First-principles data

Hg2SiO4 in Fddd
functional: r2SCAN+rVV10
density: 8.49 g/cm³
signed distance to the hull of all other phases (positive above): 11 meV atom⁻¹
atomization energy per atom: 4.08 eV per atom

IrOsO4 in I41md
functional: r2SCAN
remark: the magnetic order is undecided
total magnetic moment per atom: 0.0 μ_B/atom

monoclinic LiYO2 in P21/c
functional: the Bethe-Salpeter equation (on r2SCAN's bands, from G0W0's gap)
calculated energy of the lowest optically active exciton (with Eg from G0W0): 6.14 eV

CuGaCl4 in P-42c
functional: r2SCAN+D4
density: 3.18 g/cm³
signed distance to the hull of all other phases (positive above): -33 meV atom⁻¹